Computed values

V₄AlS₈ in F4̄3m, Se at the S position (Se_{S}) (4-fold site), 1 in 16 by BLYP → D(E) averaged from about 0.4 eV below to about 0.4 eV above E_F 0.389 states/eV per atom, spin polarization ratio near the Fermi energy -28.38 %, total spin magnetic moment of the cell 10 μB, maximum local spin moment 1.286 μB